InGaZnO4 (amorphous, quench rate = 270 K/ps), Ga atom (bonded to 4 O; to 5 O without the defect; 3.95 Å from the defect) at an O vacancy holding one H (charge -1; as H on metal; the missing O was bonded to 2 In and 2 Ga; nearest metals Ga at 2.1 Å, In at 2.4 Å, Ga at 2.4 Å, In at 2.8 Å and In at 3.2 Å) by r2SCAN meta-GGA (remark: such values missed their lab check; a learned potential made the glass; it may ionize in a larger cell; metals trap two of the electrons, and in HSE06 such forms are almost never as stable as charge +1; includes a lasting rearrangement of the glass; the sign means little, as η is near 1) => quadrupole coupling C_Q of ⁷¹Ga 19.3 MHz, field-gradient asymmetry η 0.95
zinc blende GaN with La on 8.33% of the cation sites, stress-free, one quasi-random Ga44La4N48 cell by DFT (PBEsol) (remark: not checked against measurements; sensitive to the k-mesh or electronic state) => energy relative to the wurtzite phase 16.0 meV per formula unit
bare Ta(110) surface, ordered monolayer of the phosphonic acid C4H11O3P (R-PO(OH)2 → RPO3H* + ½ H2, R = butyl), molecules packed at 3.72 per nm², 2 to a cell by optB88-vdW on rev-vdW-DF2 geometries (remark: not checked against measurements) => reaction energy per molecule (from the uncoated surface and the gas, negative if favourable) -3.49 eV
reaction BC* → B* + C* on Ni-terminated δ-Ni2Si(100) (axes b < a < c) by rev-vdW-DF2 (remark: this method missed its lab check) => activation barrier from the adsorbed reactant 1.32 eV